one H sitting in an O vacancy of amorphous Ga-Zn oxide having Ga:Zn = 2:1, total charge +1, r(Ga–H) = 1.56 Å, r(H···O) = 2.66 Å to the nearest O by r2SCAN (remark: a learned potential made the glass; this method's wavenumbers just missed their lab check) -> highest harmonic wavenumber of H 1928 cm-1, Bader charge of H -0.38 e
amorphous In-Zn oxide (In:Zn = 1:3), O atom (bonded to 2 In and 2 Zn; 2.88 Å from the defect) at an O vacancy holding one H (charge +1; as H on metal; the missing O was bonded to 1 In and 3 Zn; nearest metals Zn at 1.9 Å, Zn at 1.9 Å, Zn at 2.5 Å, In at 2.7 Å and In at 3.3 Å) by LAK on r2SCAN geometries (remark: such values missed their lab check; a learned potential made the glass; the structure isn't a minimum in HSE06) -> quadrupole coupling C_Q of ¹⁷O 1.71 MHz